Relaxed structures from a DFT study of H2 adsorbed on Si-terminated PtSi(011) (axes b < a < c) precovered with 15.8 Si per nm²

They can include metastable forms and reference structures, such as a clean host or a free molecule. Learned potentials proposed many of the starting structures, and made any amorphous part.

A slab (H2Pt48Si73), relaxed in rev-vdW-DF2 with the first 48 atoms held:
123
Lattice="13.2958 0 0 -5.9615 11.8844 0 0 0 25" pbc="T T F"
Si 6.135 1.099 6
Si 12.101 1.52 6
Si 1.321 4.07 6
Si 7.286 4.491 6
Si -3.494 7.041 6
Si 2.472 7.462 6
Si 4.988 10.012 6
Si -2.342 10.433 6
Pt 3.877 0.831 6.859
Pt 8.06 2.352 6.859
Pt -0.938 3.802 6.859
Pt 3.245 5.323 6.859
Pt 7.544 6.773 6.859
Pt -1.569 8.294 6.859
Pt 2.729 9.744 6.859
Pt 6.912 11.265 6.859
Pt 10.164 0.376 7.21
Pt 1.167 1.826 7.21
Pt 5.35 3.347 7.21
Pt 9.648 4.797 7.21
Pt 0.535 6.318 7.21
Pt 4.834 7.768 7.21
Pt -4.279 9.289 7.21
Pt 0.019 10.739 7.21
Si 7.906 0.108 8.069
Si 10.422 2.658 8.069
Si 3.091 3.079 8.069
Si 5.607 5.629 8.069
Si -1.723 6.051 8.069
Si 0.793 8.601 8.069
Si 6.758 9.022 8.069
Si -4.021 11.572 8.069
Si 4.608 0.151 9.099
Si 7.124 2.701 9.099
Si -0.206 3.122 9.099
Si 2.31 5.672 9.099
Si 8.275 6.093 9.099
Si -2.505 8.643 9.099
Si 3.461 9.065 9.099
Si 5.977 11.615 9.099
Pt 0.567 0.984 9.958
Pt 4.866 2.433 9.958
Pt 9.049 3.955 9.958
Pt 0.051 5.405 9.958
Pt 4.234 6.926 9.958
Pt 8.533 8.376 9.958
Pt -0.58 9.897 9.958
Pt 3.719 11.347 9.958
Pt 6.952 0.45 10.279
Pt 11.158 1.958 10.278
Pt 2.111 3.392 10.283
Pt 6.35 4.929 10.302
Pt -2.694 6.369 10.291
Pt 1.511 7.902 10.316
Pt -3.316 10.868 10.3
Pt 5.829 9.365 10.377
Si 2.902 1.282 11.111
Si 8.895 1.698 11.113
Si -1.915 4.25 11.115
Si 4.076 4.642 11.055
Si -0.755 7.64 11.121
Si 1.767 10.205 11.112
Si 6.58 7.212 11.156
Si 7.732 10.633 11.258
Si -0.369 1.256 12.221
Si 0.74 4.671 12.208
Si 3.297 7.177 12.217
Si 9.263 7.605 12.197
Si -1.555 10.238 12.186
Si 4.435 10.533 12.208
Si 5.608 1.803 12.272
Si 8.052 4.276 12.269
Pt 10.63 0.917 12.954
Pt -3.886 9.859 13.028
Pt 0.431 11.508 13.021
Pt 1.547 2.568 13.077
Pt 10.072 5.518 13.128
Pt 0.981 6.904 13.074
Pt 5.224 8.429 13.188
Pt 3.587 0.474 13.268
Pt -1.178 3.438 13.297
Pt 3.155 4.934 13.261
Pt -1.68 8.029 13.329
Pt 2.489 9.345 13.272
Pt 8.051 2.012 13.353
Pt 7.329 6.425 13.372
Pt 6.763 10.977 13.649
Pt 5.988 3.799 13.762
Si 3.814 2.752 14.188
Si 9.904 3.27 14.238
Si -0.959 5.778 14.178
Si 4.992 6.112 14.231
Si 7.588 8.731 14.235
Si 0.207 9.328 14.166
Si 2.727 11.655 14.17
Si 1.326 0.471 14.393
Si 5.593 0.013 15.313
Si 11.202 0.273 15.381
Si -3.388 9.455 15.504
Si 1.036 2.745 15.614
Si 1.134 6.473 15.569
Si 4.406 8.425 15.575
Si 11.981 2.48 15.689
Si 10.169 5.524 15.695
Si 2.713 4.779 15.792
Si 8.072 6.582 15.8
Si 2.06 8.694 15.799
Si -2.697 11.654 15.768
Si 6.076 2.436 15.864
Si -1.453 8.274 15.933
Si 8.37 1.895 16.006
Si 6.13 10.015 16.032
Si 6.389 4.971 16.058
Si 3.157 11.57 16.497
Si 3.76 2.742 16.602
Si 4.485 6.287 16.643
Si 0.188 9.916 16.622
Si -0.985 6.091 16.74
Si 10.065 3.414 16.771
Si 8.04 8.742 16.762
Si 2.057 1.209 17.233
H 6.19 0.626 18.975
H 5.705 1.173 19.152

A slab (H2Pt48Si73), relaxed in rev-vdW-DF2 with the first 48 atoms held:
123
Lattice="13.2958 0 0 -5.9615 11.8844 0 0 0 25" pbc="T T F"
Si 6.135 1.099 6
Si 12.101 1.52 6
Si 1.321 4.07 6
Si 7.286 4.491 6
Si -3.494 7.041 6
Si 2.472 7.462 6
Si 4.988 10.012 6
Si -2.342 10.433 6
Pt 3.877 0.831 6.859
Pt 8.06 2.352 6.859
Pt -0.938 3.802 6.859
Pt 3.245 5.323 6.859
Pt 7.544 6.773 6.859
Pt -1.569 8.294 6.859
Pt 2.729 9.744 6.859
Pt 6.912 11.265 6.859
Pt 10.164 0.376 7.21
Pt 1.167 1.826 7.21
Pt 5.35 3.347 7.21
Pt 9.648 4.797 7.21
Pt 0.535 6.318 7.21
Pt 4.834 7.768 7.21
Pt -4.279 9.289 7.21
Pt 0.019 10.739 7.21
Si 7.906 0.108 8.069
Si 10.422 2.658 8.069
Si 3.091 3.079 8.069
Si 5.607 5.629 8.069
Si -1.723 6.051 8.069
Si 0.793 8.601 8.069
Si 6.758 9.022 8.069
Si -4.021 11.572 8.069
Si 4.608 0.151 9.099
Si 7.124 2.701 9.099
Si -0.206 3.122 9.099
Si 2.31 5.672 9.099
Si 8.275 6.093 9.099
Si -2.505 8.643 9.099
Si 3.461 9.065 9.099
Si 5.977 11.615 9.099
Pt 0.567 0.984 9.958
Pt 4.866 2.433 9.958
Pt 9.049 3.955 9.958
Pt 0.051 5.405 9.958
Pt 4.234 6.926 9.958
Pt 8.533 8.376 9.958
Pt -0.58 9.897 9.958
Pt 3.719 11.347 9.958
Pt 6.952 0.45 10.279
Pt 11.158 1.958 10.278
Pt 2.111 3.392 10.283
Pt 6.35 4.929 10.301
Pt -2.694 6.369 10.291
Pt 1.511 7.902 10.317
Pt -3.315 10.868 10.3
Pt 5.829 9.364 10.376
Si 2.902 1.282 11.111
Si 8.895 1.698 11.113
Si -1.915 4.25 11.116
Si 4.076 4.642 11.056
Si -0.755 7.64 11.121
Si 1.767 10.205 11.113
Si 6.58 7.212 11.157
Si 7.732 10.633 11.257
Si -0.369 1.257 12.221
Si 0.74 4.671 12.208
Si 3.296 7.177 12.216
Si 9.263 7.605 12.197
Si -1.555 10.239 12.186
Si 4.434 10.534 12.208
Si 5.608 1.804 12.272
Si 8.051 4.276 12.269
Pt 10.63 0.918 12.956
Pt -3.885 9.859 13.028
Pt 0.43 11.508 13.02
Pt 1.547 2.568 13.077
Pt 10.072 5.518 13.127
Pt 0.981 6.904 13.074
Pt 5.223 8.429 13.185
Pt 3.587 0.475 13.268
Pt -1.178 3.439 13.298
Pt 3.155 4.934 13.262
Pt -1.679 8.03 13.329
Pt 2.488 9.345 13.275
Pt 8.05 2.012 13.353
Pt 7.329 6.425 13.373
Pt 6.762 10.976 13.644
Pt 5.989 3.8 13.764
Si 3.815 2.752 14.19
Si 9.902 3.271 14.237
Si -0.96 5.779 14.178
Si 4.992 6.112 14.231
Si 7.588 8.731 14.235
Si 0.206 9.33 14.169
Si 2.727 11.656 14.17
Si 1.324 0.47 14.391
Si 5.589 0.015 15.31
Si 11.2 0.273 15.38
Si -3.392 9.456 15.505
Si 1.034 2.744 15.616
Si 1.132 6.474 15.571
Si 4.401 8.425 15.57
Si 11.98 2.48 15.689
Si 10.167 5.527 15.692
Si 2.712 4.78 15.793
Si 8.069 6.585 15.802
Si 2.056 8.697 15.805
Si -2.7 11.655 15.767
Si 6.076 2.435 15.865
Si -1.455 8.276 15.932
Si 8.369 1.895 16.006
Si 6.126 10.013 16.023
Si 6.387 4.973 16.058
Si 3.155 11.57 16.498
Si 3.761 2.743 16.605
Si 4.483 6.289 16.643
Si 0.183 9.922 16.626
Si -0.987 6.093 16.74
Si 10.062 3.417 16.768
Si 8.035 8.746 16.765
Si 2.059 1.21 17.234
H 11.569 0.61 19.041
H 12.308 0.75 19.013

A slab (H2Pt48Si73), relaxed in rev-vdW-DF2 with the first 48 atoms held:
123
Lattice="13.2958 0 0 -5.9615 11.8844 0 0 0 25" pbc="T T F"
Si 6.135 1.099 6
Si 12.101 1.52 6
Si 1.321 4.07 6
Si 7.286 4.491 6
Si -3.494 7.041 6
Si 2.472 7.462 6
Si 4.988 10.012 6
Si -2.342 10.433 6
Pt 3.877 0.831 6.859
Pt 8.06 2.352 6.859
Pt -0.938 3.802 6.859
Pt 3.245 5.323 6.859
Pt 7.544 6.773 6.859
Pt -1.569 8.294 6.859
Pt 2.729 9.744 6.859
Pt 6.912 11.265 6.859
Pt 10.164 0.376 7.21
Pt 1.167 1.826 7.21
Pt 5.35 3.347 7.21
Pt 9.648 4.797 7.21
Pt 0.535 6.318 7.21
Pt 4.834 7.768 7.21
Pt -4.279 9.289 7.21
Pt 0.019 10.739 7.21
Si 7.906 0.108 8.069
Si 10.422 2.658 8.069
Si 3.091 3.079 8.069
Si 5.607 5.629 8.069
Si -1.723 6.051 8.069
Si 0.793 8.601 8.069
Si 6.758 9.022 8.069
Si -4.021 11.572 8.069
Si 4.608 0.151 9.099
Si 7.124 2.701 9.099
Si -0.206 3.122 9.099
Si 2.31 5.672 9.099
Si 8.275 6.093 9.099
Si -2.505 8.643 9.099
Si 3.461 9.065 9.099
Si 5.977 11.615 9.099
Pt 0.567 0.984 9.958
Pt 4.866 2.433 9.958
Pt 9.049 3.955 9.958
Pt 0.051 5.405 9.958
Pt 4.234 6.926 9.958
Pt 8.533 8.376 9.958
Pt -0.58 9.897 9.958
Pt 3.719 11.347 9.958
Pt 6.953 0.449 10.278
Pt 11.158 1.958 10.277
Pt 2.111 3.392 10.283
Pt 6.35 4.929 10.301
Pt -2.694 6.369 10.291
Pt 1.511 7.902 10.317
Pt -3.316 10.869 10.3
Pt 5.829 9.365 10.377
Si 2.902 1.282 11.109
Si 8.895 1.698 11.113
Si -1.915 4.25 11.115
Si 4.076 4.642 11.056
Si -0.755 7.64 11.122
Si 1.767 10.204 11.113
Si 6.58 7.212 11.157
Si 7.731 10.633 11.258
Si -0.369 1.256 12.221
Si 0.74 4.672 12.208
Si 3.297 7.176 12.217
Si 9.262 7.605 12.197
Si -1.556 10.238 12.185
Si 4.435 10.533 12.209
Si 5.608 1.803 12.272
Si 8.05 4.275 12.269
Pt 10.63 0.918 12.954
Pt -3.888 9.858 13.027
Pt 0.431 11.507 13.019
Pt 1.547 2.568 13.077
Pt 10.071 5.518 13.127
Pt 0.981 6.904 13.075
Pt 5.223 8.429 13.188
Pt 3.586 0.474 13.266
Pt -1.178 3.439 13.297
Pt 3.156 4.933 13.262
Pt -1.681 8.031 13.329
Pt 2.489 9.345 13.274
Pt 8.051 2.012 13.353
Pt 7.327 6.423 13.372
Pt 6.762 10.978 13.65
Pt 5.989 3.798 13.768
Si 3.815 2.75 14.189
Si 9.903 3.269 14.238
Si -0.96 5.779 14.177
Si 4.992 6.111 14.233
Si 7.586 8.731 14.234
Si 0.207 9.329 14.168
Si 2.727 11.655 14.17
Si 1.325 0.473 14.393
Si 5.592 0.012 15.31
Si 11.203 0.274 15.381
Si -3.389 9.454 15.502
Si 1.034 2.748 15.613
Si 1.133 6.473 15.571
Si 4.404 8.426 15.574
Si 11.98 2.481 15.69
Si 10.165 5.524 15.693
Si 2.713 4.779 15.791
Si 8.068 6.581 15.8
Si 2.058 8.696 15.804
Si -2.697 11.653 15.764
Si 6.074 2.431 15.868
Si -1.453 8.277 15.933
Si 8.369 1.893 16.006
Si 6.128 10.015 16.032
Si 6.386 4.969 16.062
Si 3.159 11.569 16.498
Si 3.756 2.738 16.604
Si 4.483 6.288 16.644
Si 0.187 9.921 16.627
Si -0.99 6.093 16.736
Si 10.062 3.414 16.77
Si 8.039 8.741 16.761
Si 2.049 1.203 17.228
H 1.188 4.8 19.023
H 1.816 4.472 19.278

A slab (H2Pt48Si73), relaxed in rev-vdW-DF2 with the first 48 atoms held:
123
Lattice="13.2958 0 0 -5.9615 11.8844 0 0 0 25" pbc="T T F"
Si 6.135 1.099 6
Si 12.101 1.52 6
Si 1.321 4.07 6
Si 7.286 4.491 6
Si -3.494 7.041 6
Si 2.472 7.462 6
Si 4.988 10.012 6
Si -2.342 10.433 6
Pt 3.877 0.831 6.859
Pt 8.06 2.352 6.859
Pt -0.938 3.802 6.859
Pt 3.245 5.323 6.859
Pt 7.544 6.773 6.859
Pt -1.569 8.294 6.859
Pt 2.729 9.744 6.859
Pt 6.912 11.265 6.859
Pt 10.164 0.376 7.21
Pt 1.167 1.826 7.21
Pt 5.35 3.347 7.21
Pt 9.648 4.797 7.21
Pt 0.535 6.318 7.21
Pt 4.834 7.768 7.21
Pt -4.279 9.289 7.21
Pt 0.019 10.739 7.21
Si 7.906 0.108 8.069
Si 10.422 2.658 8.069
Si 3.091 3.079 8.069
Si 5.607 5.629 8.069
Si -1.723 6.051 8.069
Si 0.793 8.601 8.069
Si 6.758 9.022 8.069
Si -4.021 11.572 8.069
Si 4.608 0.151 9.099
Si 7.124 2.701 9.099
Si -0.206 3.122 9.099
Si 2.31 5.672 9.099
Si 8.275 6.093 9.099
Si -2.505 8.643 9.099
Si 3.461 9.065 9.099
Si 5.977 11.615 9.099
Pt 0.567 0.984 9.958
Pt 4.866 2.433 9.958
Pt 9.049 3.955 9.958
Pt 0.051 5.405 9.958
Pt 4.234 6.926 9.958
Pt 8.533 8.376 9.958
Pt -0.58 9.897 9.958
Pt 3.719 11.347 9.958
Pt 6.952 0.45 10.279
Pt 11.158 1.958 10.278
Pt 2.111 3.392 10.283
Pt 6.35 4.929 10.301
Pt -2.694 6.369 10.291
Pt 1.511 7.902 10.317
Pt -3.315 10.868 10.3
Pt 5.829 9.364 10.376
Si 2.902 1.282 11.111
Si 8.895 1.698 11.113
Si -1.915 4.25 11.116
Si 4.076 4.642 11.056
Si -0.755 7.64 11.121
Si 1.767 10.205 11.113
Si 6.58 7.212 11.157
Si 7.732 10.633 11.257
Si -0.368 1.257 12.221
Si 0.74 4.671 12.208
Si 3.296 7.177 12.216
Si 9.263 7.605 12.197
Si -1.555 10.238 12.186
Si 4.434 10.533 12.208
Si 5.608 1.804 12.272
Si 8.051 4.276 12.269
Pt 10.63 0.918 12.956
Pt -3.885 9.859 13.027
Pt 0.431 11.508 13.02
Pt 1.548 2.568 13.078
Pt 10.072 5.518 13.127
Pt 0.981 6.904 13.074
Pt 5.223 8.429 13.185
Pt 3.588 0.475 13.268
Pt -1.177 3.438 13.298
Pt 3.155 4.934 13.262
Pt -1.679 8.03 13.329
Pt 2.488 9.345 13.275
Pt 8.05 2.012 13.352
Pt 7.329 6.425 13.373
Pt 6.763 10.976 13.644
Pt 5.989 3.8 13.764
Si 3.815 2.752 14.19
Si 9.903 3.27 14.237
Si -0.959 5.779 14.178
Si 4.992 6.112 14.231
Si 7.588 8.731 14.234
Si 0.207 9.33 14.169
Si 2.727 11.656 14.171
Si 1.325 0.47 14.391
Si 5.59 0.014 15.311
Si 11.201 0.273 15.38
Si -3.391 9.455 15.505
Si 1.035 2.743 15.616
Si 1.132 6.475 15.571
Si 4.401 8.425 15.571
Si 11.981 2.479 15.689
Si 10.167 5.526 15.692
Si 2.712 4.78 15.793
Si 8.069 6.585 15.802
Si 2.057 8.697 15.805
Si -2.7 11.654 15.766
Si 6.076 2.435 15.866
Si -1.455 8.275 15.933
Si 8.369 1.894 16.006
Si 6.126 10.013 16.023
Si 6.388 4.972 16.059
Si 3.156 11.57 16.498
Si 3.761 2.744 16.606
Si 4.483 6.289 16.643
Si 0.183 9.921 16.626
Si -0.987 6.092 16.74
Si 10.063 3.416 16.768
Si 8.036 8.745 16.765
Si 2.061 1.21 17.234
H 12.358 0.743 18.989
H 11.616 0.642 19.063

A slab (H2Pt48Si73), relaxed in rev-vdW-DF2 with the first 48 atoms held:
123
Lattice="13.2958 0 0 -5.9615 11.8844 0 0 0 25" pbc="T T F"
Si 6.135 1.099 6
Si 12.101 1.52 6
Si 1.321 4.07 6
Si 7.286 4.491 6
Si -3.494 7.041 6
Si 2.472 7.462 6
Si 4.988 10.012 6
Si -2.342 10.433 6
Pt 3.877 0.831 6.859
Pt 8.06 2.352 6.859
Pt -0.938 3.802 6.859
Pt 3.245 5.323 6.859
Pt 7.544 6.773 6.859
Pt -1.569 8.294 6.859
Pt 2.729 9.744 6.859
Pt 6.912 11.265 6.859
Pt 10.164 0.376 7.21
Pt 1.167 1.826 7.21
Pt 5.35 3.347 7.21
Pt 9.648 4.797 7.21
Pt 0.535 6.318 7.21
Pt 4.834 7.768 7.21
Pt -4.279 9.289 7.21
Pt 0.019 10.739 7.21
Si 7.906 0.108 8.069
Si 10.422 2.658 8.069
Si 3.091 3.079 8.069
Si 5.607 5.629 8.069
Si -1.723 6.051 8.069
Si 0.793 8.601 8.069
Si 6.758 9.022 8.069
Si -4.021 11.572 8.069
Si 4.608 0.151 9.099
Si 7.124 2.701 9.099
Si -0.206 3.122 9.099
Si 2.31 5.672 9.099
Si 8.275 6.093 9.099
Si -2.505 8.643 9.099
Si 3.461 9.065 9.099
Si 5.977 11.615 9.099
Pt 0.567 0.984 9.958
Pt 4.866 2.433 9.958
Pt 9.049 3.955 9.958
Pt 0.051 5.405 9.958
Pt 4.234 6.926 9.958
Pt 8.533 8.376 9.958
Pt -0.58 9.897 9.958
Pt 3.719 11.347 9.958
Pt 6.952 0.45 10.279
Pt 11.158 1.958 10.277
Pt 2.111 3.392 10.282
Pt 6.35 4.929 10.301
Pt -2.694 6.369 10.292
Pt 1.511 7.902 10.316
Pt -3.316 10.868 10.3
Pt 5.829 9.365 10.378
Si 2.902 1.281 11.11
Si 8.895 1.698 11.113
Si -1.915 4.25 11.115
Si 4.076 4.642 11.056
Si -0.755 7.64 11.122
Si 1.767 10.205 11.111
Si 6.58 7.212 11.156
Si 7.732 10.633 11.259
Si -0.369 1.255 12.221
Si 0.74 4.67 12.207
Si 3.297 7.177 12.217
Si 9.263 7.605 12.197
Si -1.556 10.238 12.186
Si 4.435 10.532 12.208
Si 5.608 1.803 12.272
Si 8.052 4.275 12.269
Pt 10.63 0.917 12.953
Pt -3.887 9.859 13.028
Pt 0.43 11.508 13.021
Pt 1.547 2.567 13.076
Pt 10.072 5.518 13.128
Pt 0.98 6.904 13.073
Pt 5.223 8.429 13.19
Pt 3.587 0.474 13.267
Pt -1.178 3.438 13.296
Pt 3.155 4.933 13.261
Pt -1.681 8.03 13.33
Pt 2.488 9.344 13.271
Pt 8.051 2.012 13.354
Pt 7.329 6.424 13.371
Pt 6.762 10.977 13.651
Pt 5.989 3.798 13.766
Si 3.815 2.751 14.188
Si 9.904 3.269 14.238
Si -0.96 5.778 14.177
Si 4.993 6.11 14.232
Si 7.587 8.73 14.235
Si 0.207 9.328 14.166
Si 2.727 11.655 14.169
Si 1.327 0.47 14.392
Si 5.594 0.011 15.315
Si 11.203 0.273 15.38
Si -3.386 9.452 15.503
Si 1.036 2.743 15.613
Si 1.134 6.471 15.568
Si 4.408 8.425 15.577
Si 11.981 2.479 15.689
Si 10.168 5.523 15.694
Si 2.713 4.778 15.793
Si 8.071 6.58 15.799
Si 2.061 8.692 15.796
Si -2.696 11.652 15.767
Si 6.075 2.434 15.867
Si -1.452 8.272 15.935
Si 8.369 1.893 16.006
Si 6.131 10.015 16.035
Si 6.388 4.968 16.061
Si 3.158 11.569 16.497
Si 3.757 2.739 16.602
Si 4.485 6.286 16.644
Si 0.191 9.914 16.622
Si -0.984 6.088 16.739
Si 10.064 3.413 16.771
Si 8.041 8.739 16.761
Si 2.054 1.204 17.231
H 6.07 0.566 19.004
H 5.622 1.149 19.165
